DFT results

compound  space group  system  functional  remark  result
paratellurite (TeO$_{2}$)  -  (100) surface plane, Te-terminated, with O beneath  r2SCAN meta-GGA  -  surface energy per unit area 0.5 J m⁻²
low quartz (SiO$_{2}$)  -  gallium-on-silicon substitution (GaSi)  r2SCAN with HSE06 band edges  further charges may be stable  unpaired-spin count for q = 0 1; unpaired-spin count for q = -1 0.00
LaDyO3  Ia-3  random alloy  r2SCAN meta-GGA  -  volume 17 Å3/atom
Zr6C3N2  C2/m  -  r2SCAN meta-GGA  -  computed band gap 0.0 eV